DFT results

With r2SCAN, we obtain for the vacancy-type Frank partial dislocation in BAs in F-43m (b = 1/3⟨111⟩, line direction ⟨110⟩, stacking fault on (111), lowest-energy core structure found, dislocation dipole array with core separation 14 Å) (remark: not checked against measurements) a shortest B-As bond (at the B core) of 1.97 Å, a longest B-As bond (at the B core) of 2.24 Å, a shortest B-B bond (at the B core) of 1.70 Å and a longest B-B bond (at the B core) of 1.84 Å.